Calculations on IrSc₃O₆ (R3̄) with derived from HSE06, and from the study of doping limits (r2SCAN, against HSE06's band edges) yield a span between the two doping limits of 2.74 eV.

Calculations on chalcopyrite zinc silicon arsenide with derived from HSE06, and from the study of doping limits (r2SCAN, against HSE06's band edges) yield a span between the two doping limits of 1.69 eV.